We ran optB88-vdW//rev-vdW-DF2 on the dissociative step H2* → 2 H* on the Rh(211) slab precovered to 2.2 MeCp nm⁻² (lateral cell area: 1.78 nm²) (remark: not checked against measurements; an adsorbed state may be short-lived; it may split as it lands) and found that its reaction energy for separately adsorbed reactants and products is -0.54 eV.